First-principles data

## CsPbBr<sub>2</sub>Cl (No. 123)
r²SCAN+D3(BJ) results
remark: doubtful: it includes the strain energy of another functional's geometry
CsPbBr<sub>3</sub>–CsPbCl<sub>3</sub> mixing energy (Pm-3m endmembers as reference): 1.105 meV per atom

## Cs<sub>2</sub>Pb<sub>2</sub>BrCl<sub>5</sub> (No. 139)
PET-OMAD-S+D3(BJ) (machine-learned potential) results
remark: doubtful: the cell and its end members may not have kept one structure
CsPbBr<sub>3</sub>–CsPbCl<sub>3</sub> mixing energy (Pm-3m endmembers as reference): 1.056 meV per atom

## Cs<sub>2</sub>Pb<sub>2</sub>Br<sub>3</sub>Cl<sub>3</sub> (No. 69)
PBE+D3(BJ) results
remark: doubtful: it includes the strain energy of another functional's geometry
CsPbBr<sub>3</sub>–CsPbCl<sub>3</sub> mixing energy (Pm-3m endmembers as reference): 2.687 meV per atom